{"formula": "amorphous InGaZnO4 cooled from the melt at 270 K/ps", "case": "Ga atom (bonded to 4 O; 3.85 Å from the defect) at an O vacancy (charge +2; the missing O was bonded to 1 In, 1 Ga and 1 Zn; nearest metals Zn at 2.0 Å, In at 2.3 Å, Ga at 2.5 Å, Zn at 3.1 Å and In at 3.3 Å)", "xc": "r2SCAN", "remark": "not checked against measurements; a learned potential made the glass; without the cell's charged background, about 0.2 eV higher per unit of positive charge; with the core hole its sign may differ", "Ga 1s XPS binding energy shift (initial-state approximation) referenced to the mean of all Ga sites in the defect-free film [eV]": 0.39, "initial-state Ga 1s core-level shift (CLS) from the same atom's binding energy in the pristine structure [eV]": 0.19}
{"formula": "4H-SiC", "case": "manganese on the silicon site, 4H polytype, charge -1, spin 2, on the quasi-cubic site of Si, about Cs symmetry, nucleus: Si with 4 C at 1.83 to 1.90 Å, 3.09 Å from the atom with the most spin, mean of 2 alike, the higher in isotropic coupling's size of 2 such", "xc": "HSE06", "remark": "the isotropic part lacks core polarization", "isotropic HFCC of ²⁹Si [MHz]": -8.16, "²⁹Si anisotropic HFCC A_aniso (A∥ = A_iso + 2A_aniso) [MHz]": -0.64}